Calculated properties

Al6 Ga2 Mn1 (P-62m), 67% unlike-species pairs, P-62m ordering
functional: SCAN
remark: not the ground state; doubtful: it includes the strain energy of another functional's geometry
relative energy vs. the P-62m ordering with 0% heteroatomic pairs: 92.11 meV/atom